Crystal & Space group & Case & Functional & Plasma frequency of the Drude term [eV] \\
\hline
4Hb-TaSe$_{2}$ & P6$_{3}$/mmc, no. 194 & wavelength: 633, thickness: 200 & r2SCAN, from the optical spectrum & 3.22 \\
orthorhombic Ta$_{2}$W$_{5}$Ru & Fmmm, no. 69 & wavelength: 633, thickness: 10 & PBE, from the optical spectrum & 4.91 \\
rhombohedral Y$_{2}$Os$_{3}$Be & R$\bar{3}$m, no. 166 & - & r2SCAN, from the optical spectrum & 3.94 \\
monoclinic Ta$_{2}$Te$_{3}$ & C2/m, no. 12 & - & r2SCAN, from the optical spectrum & 1.73 \\
rhombohedral NaCa$_{2}$N & R$\bar{3}$m, no. 166 & - & r2SCAN+rVV10, from the optical spectrum & 3.73 \\
orthorhombic ScGe$_{2}$ & Cmcm, no. 63 & - & r2SCAN, from the optical spectrum & 5.60 \\
RbBaBiBr2 & P4/nmm & - & r2SCAN, from the optical spectrum & 3.89 \\
In3SiTe2 & P-3m1 & - & r2SCAN, from the optical spectrum & 5.23 \\
YTe2 & P4/nmm & - & r2SCAN+rVV10, from the optical spectrum & 5.00 \\
tetragonal LiTcSn$_{4}$ & I4/mcm, no. 140 & - & r2SCAN+rVV10, from the optical spectrum & 2.98 \\
Ta$_{2}$AlC MAX phase & P6$_{3}$/mmc, no. 194 & wavelength: 633, thickness: 10 & r2SCAN+rVV10, from the optical spectrum & 5.02 \\
cubic AuZnIn & F$\bar{4}$3m, no. 216 & - & r2SCAN, from the optical spectrum & 8.58 \\